Q: What does r²SCAN shifted to the HSE06 gap give for monoclinic Li1 N2 Na1 Ti1 in No. 12?
A: The refractive index in the long-wavelength limit is 2.26, the electronic dielectric constant is 5.11, the refractive index at a wavelength of 589 nm is 2.39, the static electronic birefringence is 0.221, the birefringence (λ = 589 nm) is 0.268 and the V-number is 12.

Task: estimate the r²SCAN+rVV10 shifted to the HSE06 gap result for monoclinic Ca2 Cs2 Np1 S6 in No. 12.
Answer: refractive index in the long-wavelength limit 2.28, electronic dielectric constant 5.19, refractive index at a wavelength of 589 nm 2.96, static electronic birefringence 0.112, birefringence (λ = 589 nm) 0.619 and direct absorption onset at α = 1 μm⁻¹ 2.02 eV